According to DFT (r2SCAN), Nb2Co2GaSb (I-42d) has a formation energy per atom of -0.39 eV/atom.